Sr4Ti3O10 (space group I4/mmm), +3% shear strain between [110] and [001] by PET-MAD-S 1.6+D3(BJ) (machine-learned potential) => strain energy Es 3.055 meV atom⁻¹, shearing stress 2.642 GPa